Calculated properties

compound & system & functional & remark & d$_{min}$(W–W) [Å] & longest W–W bond length [Å] & surface–adsorbate W–Mo bond length [Å] & surface–adsorbate W–Cl bond length [Å] \\
\hline
adsorbate-free W (110) facet & surface W atom (bonded to 10 W, and to Mo and Cl of the adsorbate; level with the adsorbate-free surface's top heavy atom; one of 2 alike) beside the adsorbed product of the step MoCl3* → MoCl2* + Cl* (earlier: MoCl5 dissociates at its bond to Cl, then the fragment gives Cl to the face), at a coverage of 0.88/nm² & r2SCAN+rVV10 & one Cl had left the Mo atom beforehand, which the equation doesn't show; the product may have lower forms & 2.69 & 3.24 & 2.48 & 2.61 \\